Calculated properties

r2SCAN predicts that the (010) surface of LaAsTe [Pnma] (8.3 Å film) has an ionization potential of 4.30 eV.